formula	symmetry	case	theory	remark	result
amorphous SiO2 with 4.1 OH per nm²	-	reaction O-H* + BuCN → O-(BuCN·H)* (BuCN = pentanenitrile), 1.45 nm² cell, gas at 10 Pa	transition-state theory on optB88-vdW//r²SCAN+rVV10	r2SCAN+rVV10 missed its lab check on sticking probabilities; a lower path may exist; one patch of a glass that a learned potential made; the product can fall back, so it assumes a further step that takes 1 s; the slab has a lower form	log10 of net reaction events per site per second at 150 °C, disregarding competing reactions -12.8; log10 of net reaction events per site per second at 250 °C, disregarding competing reactions -11.4; log10 of net reaction events per site per second at 350 °C, disregarding competing reactions -11.8; log10 of net reaction events per site per second at 450 °C, disregarding competing reactions -12.2
one aluminum atom replacing a host atom in the outermost atomic plane of the stepped (10$\bar{1}$5) face of ruthenium	-	-	rev-vdW-DF2	this method missed its lab check on pure metals	E$_{sub}$ (Al replacing Ru, solid Al and Ru as references) -2.00 eV; segregation energy relative to the equivalent site 3.9 Å below the surface (negative if this site is favored) -1.29 eV
InGaZnO$_4$ quenched into the amorphous state at 270 K ps⁻¹	-	O atom (bonded to 2 In and 1 Ga at 1.83 to 2.30 Å), no defects, quench #3	LAK on r²SCAN geometries	such values missed their lab check; a learned potential made the glass	¹⁷O quadrupole coupling constant (C_Q) 4.82 MHz
hydroxylated ($\bar{1}$11) face of monoclinic-phase HfO$_2$ bearing 2.3 terminal and 2.3 bridging OH groups per square nanometer	-	C atom (in C6H17HfN2; bonded to 3 H and C; one of 2 alike) of the adsorbed product of the step O-Hf(NEtMe)3* → O-HfH(NEtMe)2* + MeN=CHMe (earlier: Hf(NEtMe)4 binds at O-H and loses NEtMe as HNEtMe), surface coverage 0.76 nm⁻²	r²SCAN+rVV10	the product may have lower forms	d(C–H) 1.09 Å; internuclear distance of the carbon-carbon bond 1.52 Å; vertical position with respect to the top non-H surface atom prior to adsorption 3.2 Å
diamond cubic silicon	Fd$\bar{3}$m	Nb$_\text{Si}$ defect, charge -1, spin 1, about Td symmetry, nucleus: Si with 3 Si at 2.34 Å and 1 Nb at 2.50 Å, 2.5 Å from the atom with the most spin, mean of 4 alike	r²SCAN on HSE06 geometries	the isotropic part lacks core polarization	isotropic ²⁹Si hyperfine parameter A$_{iso}$ 26.2 MHz; ²⁹Si anisotropic hyperfine parameter b (with A∥ = a + 2b) 0.51 MHz